crystal, system, functional, remark, result
α-cristobalite SiO2(101) with 4.9 single silanols per nm², "band of the bend of OH bonded to Hf and Si (one mode per cell) at the reacting site before the step O-HfI3* + H2S → O-HfI2(SH)* + HI (earlier: HfI4 binds at O-H and loses I as HI), 1.6 nm² cell", r2SCAN+rVV10, such values missed their lab check in r2SCAN+rVV10, harmonic vibrational wavenumber ν̃ 1148 1/cm; harmonic wavenumber with deuterium substituted for hydrogen 872 1/cm
hydroxylated monoclinic HfO2(001) slab carrying 7.6 bridging OH groups per square nanometer, "loss peak (mostly the O-H stretch of OH bonded to two Hf) in the infrared difference spectrum (after less before, reacting groups only, field normal to the surface, 20 cm-1 line width) of the step O-H* + MoO2Cl2 → O-MoO2Cl* + HCl, in-plane cell area of 1.1 nm²", r2SCAN+rVV10, such values missed their lab check in r2SCAN+rVV10; the product may have lower forms, harmonic vibrational wavenumber ν̃ 3817 1/cm